Compound & Space group & Case & Functional & Result \\
\hline
LaBeAl & P-6m2 & - & DFT (PBE) & largest atomic moment 0.07 μB; magnetisation 0.06 T; size of the spin polarisation at Fermi level 31 %; lead of parallel spins over the best other order 6 meV per magnetic atom \\
Hf5Ti5Ni4Os6 & Pmm2 & - & r2SCAN meta-GGA & formation energy -0.64 eV/atom \\
Mn3Fe5Co8 & R-3m, no. 166 & - & r2SCAN meta-GGA & volume 11.5 Å³/atom \\
U2Ir2Ge3Sb & Immm, no. 71 & - & DFT (PBE) & density 12.36 g/cm³; energy above competing phases 88 meV/atom; cohesive energy 5.53 eV/atom; states at Fermi level 1.28 per eV per atom \\
TaMoCN & Pmm2, no. 25 & - & r2SCAN+rVV10 & formation energy -0.79 eV/atom \\
Cs2GeI4Br2 & Imm2 & - & r2SCAN meta-GGA & magnetic moment 0.00 μB/atom \\
Cs4PTe & P-3m1 & - & DFT (PBE) & magnetic moment 0.00 μB/atom \\
WF3 & Pm-3m & - & r2SCAN+U & largest atomic moment 1.50 μB; magnetisation 0.00 T; lead of parallel spins over the best other order -110 meV per magnetic atom \\
PbBi2O4Br2 & I4/mmm, no. 139 & - & r2SCAN+rVV10 & volume 18.1 Å³/atom \\
ordered inverse spinel magnesium orthostannate & P4122, no. 91 & gap: G0W0, wavelength: 589, thickness: 500 & r2SCAN with independent particles and G0W0's gap, at long wavelengths & long-wave refractive index by independent particles 1.72; long-wave birefringence by independent particles 0.004 \\
ScNiZn & Cmcm, no. 63 & - & r2SCAN meta-GGA & bulk modulus 115 GPa \\
TaOsB & Pnma, no. 62 & - & DFT (PBE) & formation energy -0.43 eV/atom \\
LiGeBO4 & I-4, no. 82 & - & r2SCAN meta-GGA & density 3.71 g/cm³; energy above competing phases 88 meV/atom; cohesive energy 5.46 eV/atom \\
Mg2ZnAs2 & P3m1, no. 156 & - & HSE06 hybrid DFT & formation energy -0.58 eV/atom \\
MgIn3 & Pmmn, no. 59 & - & DFT (PBE) & density 5.94 g/cm³; energy above competing phases 18 meV/atom; cohesive energy 2.14 eV/atom; states at Fermi level 0.49 per eV per atom \\
HfPdSb & F-43m, no. 216 & - & DFT (PBE) & volume 21.8 Å³/atom \\
Cr2TaWO8 & P2, no. 3 & - & DFT (PBEsol) & formation energy -2.26 eV/atom \\
LuFeH3 & Cmcm, no. 63 & - & DFT (PBE) & volume 8.7 Å³/atom \\
ordered Na0.5Li0.5PO3 & P1, no. 1 & - & HSE06 hybrid DFT & formation energy -2.33 eV/atom \\
Nb5Si3 (pentaniobium trisilicide) & I4/mcm, no. 140 & - & phonons alone in r2SCAN, at 300 K & mean free path of electrons at 300 K in r2SCAN 7.5 nm \\
LaRuSi & P4/nmm, no. 129 & - & optB86b-vdW & magnetic moment 0.00 μB/atom \\
LiMgVF7 & C2 & - & PBE+U & volume 11.7 Å³/atom \\
alpha-gallium oxyhydroxide & Pnma, no. 62 & - & r2SCAN meta-GGA & magnetic moment 0.00 μB/atom \\
YFe4Ge2 & Pnnm, no. 58 & - & DFT (PBE) & volume 14.6 Å³/atom \\
La4Ag6O4Se5 & I4/mmm, no. 139 & - & r2SCAN with spin-orbit coupling & spin splitting at the valence edge in r2SCAN 0.000 meV; Rashba coefficient of the valence edge in r2SCAN 0.00 eV Å; spin splitting at the conduction edge in r2SCAN 0.000 meV; Rashba coefficient of the conduction edge in r2SCAN 0.00 eV Å; valley splitting of the valence edge in r2SCAN 0.000 meV \\
Na2NiPdF6 & R3, no. 146 & - & r2SCAN+U & density 4.27 g/cm³; energy above competing phases 21 meV/atom \\
LaZrF7 & P21, no. 4 & - & r2SCAN meta-GGA & volume 17.4 Å³/atom \\
Tl2HgBr4 & P21, no. 4 & - & r2SCAN+rVV10 & magnetic moment 0.00 μB/atom \\
BaCoN & Cmcm, no. 63 & - & r2SCAN meta-GGA & largest atomic moment 1.47 μB; magnetisation 0.00 T; lead of parallel spins over the best other order -7 meV per magnetic atom \\
RbLaSe2 & R-3m, no. 166 & - & DFT (PBE) & formation energy -1.81 eV/atom \\
MnSb2F12 & P-1, no. 2 & - & r2SCAN+rVV10 & calculated band gap 2.67 eV \\
IrSCl3 & Cm, no. 8 & - & r2SCAN+rVV10 & volume 23.3 Å³/atom \\